GFN1-xTB (tight binding) predicts that ordered W₀.₅Mo₀.₅S₀.₅Se₁.₅ (Pmn2₁, No. 31) (-0.5% biaxial strain parallel to (010)) has a hole mass (harmonic mean over directions) of 1.205 m_e. PW91 predicts that InGaN2 (P3m1) has a hole mass (harmonic mean over directions) of 0.163 m_e. GGA-PBEsol gives Zn2GaAl3O8 (Cm) (remark: doubtful) a hole mass (harmonic mean over directions) of 1.494 m_e. DFT-LDA gives SiGe2N4 (P21/m) (+3% biaxial strain in the (010) plane, other dimensions held) (remark: doubtful) a hole mass (harmonic mean over directions) of 6.454 m_e. r²SCAN+rVV10+SOC gives LiYF₂I₂ (R3m, No. 160) a hole mass (harmonic mean over directions) of 0.704 m_e. GGA-PBE predicts that Ag3BiSe3 (R3c) has a hole mass (harmonic mean over directions) of 0.384 m_e. rSCAN predicts that Ti₂PbSnO₆ (R3̄, No. 148) (remark: doubtful) has a hole mass (harmonic mean over directions) of 1.917 m_e. GGA-PBEsol predicts that Y₂PF₃ (Cmmm, No. 65) (at 2 gigapascals) has a hole mass (harmonic mean over directions) of 1.949 m_e. WC predicts that SrPbTi₂O₆ (I4̄2m, No. 121) (remark: doubtful) has a hole mass (harmonic mean over directions) of 1.045 m_e. GFN1-xTB (tight binding) predicts that 4H-SiC (-0.8% biaxial strain parallel to (0001)) has a hole mass (harmonic mean over directions) of 1.028 m_e, an energy relative to the unstrained cell of 2.237 meV/atom and a mean in-plane stress, positive in tension of -4.021 GPa. In experiments on unstrained SiC (4H, P63mc), the hole mass is 1 m_e (density-of-states). PBEsol+D3(BJ) gives CsBa₂PBr₂ (P6̄m2, No. 187) (remark: doubtful) a hole mass (harmonic mean over directions) of 2.844 m_e. RPBE predicts that CuBiS₂ (Pnma, No. 62) (+3.6% biaxial strain parallel to (001), zero out-of-plane strain) has a hole mass (harmonic mean over directions) of 4.243 m_e, an energy relative to the unstrained cell of 16.79 meV/atom and a mean in-plane stress, positive in tension of 2.874 GPa.